DFT results

Q: What does DD-PBE0 on HSE06 geometries give for Hf on Al's site next to interstitial H in theta-Al2O3 (C2/m) (charge -1, spin 1/2, on the Al site with 6 O at a mean 1.93 Å, about Cs symmetry, nucleus: Al with 4 O at 1.77 to 1.86 Å, 2.88 Å from the atom with the most spin)?
A: The ²⁷Al nuclear quadrupole coupling constant (NQCC) is -4.83 MHz and the Voronoi atomic spin population ρ is 0.199 electrons.

Q: What does r2SCAN on HSE06 geometries give for B on Al's site next to a vacancy of N in wurtzite AlN (P63mc) (charge 0, spin 1/2, about Cs symmetry, nucleus: Al with 3 N at 1.89 to 1.90 Å, 3.36 Å from the atom with the most spin)?
A: The ²⁷Al nuclear quadrupole coupling constant (NQCC) is 8.21 MHz and the Voronoi atomic spin population ρ is 0.054 electrons.